am-Al$_{2}$O$_{3}$ with a surface OH concentration of 7.2 per nm², Ti atom (bonded to 4 F, and to 3 O of the surface) of intact adsorbed TiF4, coverage 0.90 × 10¹⁴ cm⁻²
functional: HSE06 ΔSCF on r²SCAN+rVV10 geometries
remark: its lab check passed, but had no case like this; one small patch, and a learned potential made the glass; the surface is metastable, as it has a lower form; partly dissociated, with a bond stretched by over 18%; its calibration, in a metal, may not carry over; a bond of the surface opens; less sure, as electrons probably drifted into a level that the hole pulls down; less sure for a transition metal in a compound
core-level Ti 2p3/2 binding energy (from the vacuum level of the adsorbate-free surface, calibrated to one measured line): 464.44 eV

clean w-ZnO(10$\bar{1}$0), etch step CH3Cl(g) → CH3 (on 1 O) + Cl (on 2 Zn) (CH3Cl breaking its C-Cl bond), 1.34 nm² slab model
functional: RPBE//r²SCAN+rVV10
remark: not checked against measurements
activation barrier (from the adsorbed state): 1.28 eV
transition-state energy (relative to the separated reactants): 1.17 eV
reverse barrier: 1.93 eV

H$_{2}$S at the β-Si$_{3}$N$_{4}$(0001) surface with F and NH densities of 6.0 and 6.0 per nm², 0.67 intact molecules per nm²
functional: r²SCAN+rVV10
deformation energy of the surface: 0.02 eV
deformation energy of the adsorbate: 0.00 eV
interaction energy of the deformed adsorbate and surface: -0.32 eV
nonlocal dispersion term of the adsorption energy: -0.14 eV
zero-point energy change on adsorption: 0.05 eV
highest harmonic wavenumber of the adsorbate: 2708 cm-1

amorphous In-Ga-Zn oxide (In:Ga:Zn = 1:1:4), O atom (bonded to 1 Ga and 3 Zn; 3.53 Å from the defect) at interstitial H (charge -1; as H on metal; nearest metals Zn at 1.7 Å, Zn at 1.8 Å, Zn at 2.4 Å, Zn at 2.6 Å and Zn at 2.6 Å)
functional: LAK on r²SCAN geometries
remark: such values missed their lab check; a learned potential made the glass; usually not the lowest form at this charge
quadrupole coupling C_Q of ¹⁷O: -2.36 MHz

Ti(CH$_{3}$)F$_{3}$* → TiF$_{3}$* + CH$_{3}$* reaction on aluminum-terminated γ-TiAl(110)
functional: harmonic transition-state theory on RPBE//rev-vdW-DF2
remark: may include the slab's own magnetism
log10 of the backward rate constant in s⁻¹ (300 °C, per site at unit coverages): 8.0

In-Ga-Zn oxide (amorphous, 2:1:2 metal atomic ratio), Zn atom (bonded to 6 O; 2.97 Å from the defect) at interstitial H (charge +1; as a hydroxyl; nearest metals Ga at 2.3 Å, Ga at 2.3 Å, Zn at 2.7 Å, In at 2.8 Å and Zn at 3.0 Å)
functional: LAK on r²SCAN geometries
remark: such values missed their lab check; a learned potential made the glass
quadrupole coupling C_Q of ⁶⁷Zn: 7.7 MHz

bare molybdenum(110), MoO2Cl2 adsorbed on a full inhibitor layer of butanoic acid (bound by nPrCOOH → C4H7O* + O* + ½ H2; 3.9 per nm²), 1.54 nm² supercell, gas pressure 10 Pa
functional: transition-state theory on optB88-vdW//r²SCAN+rVV10
remark: not checked against measurements; it binds more strongly between the inhibitors; the inhibitors move aside, over an unknown barrier; with estimated vibrations
log10 of the equilibrium fractional coverage by the intact molecule, ignoring reactions (400 °C): -6.2

perovskite SrTiO3 with 1 C for Ti in 8 formula units, stress-free, space group P1
functional: r²SCAN+rVV10
remark: not checked against measurements
effective coordination number of Ti: 5.3
largest displacement of Ti from its ideal site: 0.18 Å
mean bond length of C: 1.288 Å
shortest bond of C: 1.286 Å
effective coordination number of C: 3
largest displacement of C from its ideal site: 1.07 Å

a free-standing (111) film of 5 cation layers cut from polar orthorhombic (Pca21) ZrO2, polar axis c, 1×2 cell, with 3 × (OH⁻ added on the positive face and H⁺ added on the negative face) per 92 Å² cell
functional: r²SCAN+rVV10
remark: not checked against measurements
energy of the crystal that it was cut from relative to the bulk monoclinic (P21/c) phase: 34.8 meV per cation

rock salt Al0.75Sc0.25N with Ga on 16.7% of the cation sites, stress-free, one quasi-random Al28Sc12Ga8N48 cell
functional: r²SCAN+rVV10
effective coordination number of Al: 5.9
mean bond length of Al: 2.060 Å
effective coordination number of Sc: 5.9
mean bond length of Sc: 2.162 Å
effective coordination number of Ga: 5.9
mean bond length of Ga: 2.106 Å

gas-phase reaction CH3CH(CH3)OH → CH3CHCH2 + H2O
functional: transition-state theory on PBE0-D3(BJ) with Lindemann falloff
remark: the same calculation in ωB97M-V missed its lab check on main-group rates
log10 of the rate constant in s⁻¹ (300 °C, in 100 Pa of N2): -10.5

Si(100)-(2×1):Cl with one Cl per dimer atom, etch step (*Si)2(*SiCl)SnCl + HCl(g) → (*Si)(*SiCl)SnCl2 + *SiH (HCl breaking the Sn-Si back bond; Sn in place of the reacting Si atom), 1.18 nm² slab model
functional: transition-state theory on RPBE//r²SCAN+rVV10
remark: r2SCAN+rVV10 missed its lab check on barriers; a higher saddle may lie on the way; a lower path may exist
log10 of the rate of crossing the barrier in s⁻¹ (from the gas at 1 Torr, per free site, 25 °C): -31.4
log10 of the rate of crossing the barrier in s⁻¹ (from the gas at 1 Torr, per free site, 250 °C): -16.7
log10 of the rate of crossing the barrier in s⁻¹ (from the gas at 1 Torr, per free site, 600 °C): -8.7

gaseous [ZnH(SH)]2
functional: PBE0-D3(BJ)
Zn-H distance (centre to ligand): 1.529 Å
Zn-S distance (centre to ligand): 2.361 Å
intrinsic atomic orbital charge on the central Zn: 1.15 e
Bader charge on the central Zn: 0.83 e
distance between the two central atoms: 3.013 Å

AlOs (space group Pm$\bar{3}$m), Os$_{\mathrm{i}}$ center
functional: RPBE + dilute-defect thermodynamics
remark: not checked against measurements; a host atom left its site as it relaxed; may not be converged with the cell's size
effective formation energy at low temperature (stoichiometric crystal): 6.13 eV

2H-AlN, vanadium diffusing interstitially, path: the lowest for long-range travel within one plane, charge +2
functional: GGA-PBEsol
remark: depends on the cell's size; not checked against measurements
migration barrier: 2.62 eV

otherwise clean pseudomorphic Si$_{0.5}$Ge$_{0.5}$(001)-2×1 on Si (−2.0% in-plane strain), reaction BH* → B* + H* (decomposition of an adsorbed fragment; the group's H moves to a surface Si atom that is two bonds from its site) bridging the two atoms of one dimer (Si and Si), lateral cell area of 2.36 nm²
functional: r²SCAN+rVV10
remark: one random arrangement of the alloy
H-Si distance at the transition state (a bond that the reaction forms): 1.63 Å
B-H distance at the transition state (a bond that the reaction breaks): 1.97 Å
lower bound on the transition state's imaginary frequency: 869 cm-1

isolated neutral Au–Pb diatomic system, CM-frame energies, classical scattering off the repulsive wall of the lowest electronic state found
functional: scalar-relativistic MP2
remark: not checked against measurements
momentum-transfer cross section (at 100 eV): 6.20 Å²
momentum-transfer cross section (at 300 eV): 4.16 Å²

amorphous HfO$_{2}$ film surface with an areal OH density of 6.7/nm², (cyclopentadienyl)tris(dimethylamido)hafnium adsorbed on a full inhibitor layer of HCOOH (bound by HCOOH + OH* → CHO2* + H2O; 6.7 per nm²), less one molecule per cell,, slab cell with a surface area of 1.19 nm²
functional: r²SCAN+rVV10
remark: not checked against measurements; one patch of a glass that a learned potential made
molecular adsorption energy (negative if bound): -1.05 eV

I in place of one N atom 2.4 Å below the N-terminated ε-TaN(10-11) surface
functional: BEEF-vdW on rescaled rev-vdW-DF2 geometries
remark: the same calculation in rev-vdW-DF2 missed its lab check on pure metals; metastable, as the impurity lies over 1 eV lower away from the site
substitution energy (I taken from gaseous HI minus ½ H2, N returned to gaseous NH3 minus 3/2 H2): 10.01 eV
segregation energy (from the like site 4.8 Å deep, negative if this site is favored): -0.50 eV

α-cristobalite SiO2(101) with 4.9 single silanols per nm², band of the rock of CH2 bonded to C and Si (mixed with the antisymmetric Si-O stretch of O bonded to C and Si; the higher in wavenumber of 2 such; one mode per cell) at the reacting site after the step O-H* + Si(nPr)(OMe)3 → O-Si(nPr)(OMe)2* + MeOH, 1.6 nm² cell
functional: r²SCAN+rVV10
remark: the product may have lower forms
share of the named motion in the band: 24 %

porous organosilicate glass (SiCOH) with two methyl groups to three Si (modelled as Si27C18O45H54), one triplet O2 molecule, at one cell's bottleneck, centred 2.96 Å from the nearest atom of the undisturbed glass, closest contact O to H 2.92 Å
functional: rev-vdW-DF2 on r²SCAN+rVV10 geometries
remark: not checked against measurements; the glass is a bond-switching model; the search can miss sites where the gas takes an electron or reacts; a lower path may be missing; the top is approximate, as no saddle converged
barrier to permeation (highest point of the easiest path through the glass, relative to the free gas): -0.10 eV
barrier to diffusion (highest point of the easiest path through the glass, relative to the lowest site): 0.08 eV

gas-phase dissociative ionization e⁻ + Al(vinyl)2 → Al(vinyl)⁺ + C2H3 + 2 e⁻
functional: B2GP-PLYP-D3(BJ)//ωB97X-D3(BJ)
remark: not checked against measurements
thermochemical threshold energy at 0 K: 10.02 eV

polar orthorhombic (Pca21) ZrO$_{2}$ with 6.25% Ce on the cation sites, the dopants filling adjacent cation planes in turn, normal to the b axis, unstressed Zr$_{30}$Ce$_{2}$O$_{64}$ supercell, single-domain, long axis labelled 1, positive 3 along the polarization relative to the fluorite parent phase
functional: HSE06 hybrid DFT
remark: not checked against measurements
piezoelectric constant d33: -2.1 pm/V
piezoelectric constant d31: -4.3 pm/V
piezoelectric constant d32: -2.5 pm/V
piezoelectric constant d15: -3.9 pm/V
piezoelectric constant d24: 7.5 pm/V
piezoelectric constant d33,f of a clamped film (along c): -4.02 pm/V

clean anatase TiO$_{2}$(101) surface, Si atom (in C3H9Si; bonded to 3 C, and to O of the surface) of the adsorbed product of the step SiMe3(NMe2) → SiMe3* + NMe2*, coverage 0.86 × 10¹⁴ cm⁻²
functional: HSE06 ΔSCF on r²SCAN+rVV10 geometries
remark: not checked against measurements; the product may have lower forms
core-level Si 2p3/2 binding-energy shift (relative to Si bonded to N and 3 C in gaseous SiMe3(NMe2)): 0.50 eV